DFT results

## alpha-Al₂O₃ (R3̄c), substitutional nitrogen impurity at the oxygen site next to a substitutional silicon impurity at the aluminum site, global-minimum configuration found for each charge state
r2SCAN meta-GGA results
remark: not checked against measurements
E(+/0) - E_VBM: 1.52 eV
dε(+1/0)/dP, referenced to the VBM: -4 meV/GPa
pressure coefficient of EC − ε(+1/0): 53 meV/GPa

## beta-Ga₂O₃, substitutional zinc impurity at the gallium site next to the lithium interstitial, charge +2, spin 1, on the Ga site with 4 O at a mean 1.84 Å, about Cs symmetry, nucleus: Zn with 4 O at 1.80 to 2.08 Å, 1 Ga at 2.50 Å and 1 Li at 2.50 Å, part of the defect, 2.99 Å from the atom with the most spin
r2SCAN on HSE06 geometries results
eQV_zz/h (⁶⁷Zn): -47.3 MHz
Voronoi atomic spin population ρ: -0.001 electrons

## amorphous In-Zn oxide (In:Zn = 1:2), In atom (bonded to 5 O; to 6 O without the defect; 3.68 Å from the defect) at interstitial H (charge -1; as H on metal; nearest metals Zn at 1.6 Å, Zn at 1.8 Å, Zn at 2.5 Å, In at 2.9 Å and Zn at 3.3 Å)
LAK on r2SCAN geometries results
remark: such values missed their lab check, which had only other elements; a learned potential made the glass; usually not the lowest form at this charge
¹¹⁵In quadrupolar coupling constant C_Q: 269 MHz

## Zn_Hf near the a-HfO₂/a-InGaZnO₄ interface, 0.5 Å from interface 2 in a-HfO₂, coordinated by 8 O
HSE06 hybrid DFT results
remark: one site in one model; shallow levels aren't counted; includes a wider rearrangement of the stack
equilibrium trap charge state with EF at Ev of a-InGaZnO₄: 2 e
defect charge state with the Fermi level at the conduction band edge of amorphous InGaZnO₄: -2 e